DFT results

An O atom (bonded to 1 In and 3 Ga; to 1 In and 2 Ga without the defect; 2.65 Å from the defect) at interstitial H (charge -1; as a hydroxyl; nearest metals Ga at 2.6 Å, Ga at 2.7 Å, Ga at 2.8 Å, Ga at 2.9 Å and Ga at 3.0 Å) in amorphous In-Ga oxide (In:Ga = 1:5) was studied in HSE06 on r2SCAN geometries (remark: such values missed their lab check; a learned potential made the glass; metals trap two of the electrons, and in HSE06 such forms are almost never as stable as charge +1; includes a lasting rearrangement of the glass), where its quadrupole coupling C_Q of ¹⁷O equals 3.67 MHz.

Ru_Ti in rutile (titanium dioxide) (charge +3, spin 1/2, about Cs symmetry, nucleus: O with 3 Ti at 1.88 to 1.99 Å, 5.45 Å from the atom with the most spin, mean of 4 alike) was studied in HSE06, where its isotropic ¹⁷O hyperfine coupling a equals -1.57 MHz, its axial ¹⁷O hyperfine coupling b (A∥ = a + 2b) equals -0.18 MHz, its quadrupole coupling eQVzz/h of ¹⁷O equals 1.74 MHz, its field-gradient asymmetry η equals 0.71 and its net spin on the atom (in its Voronoi cell) equals 0.001 electrons.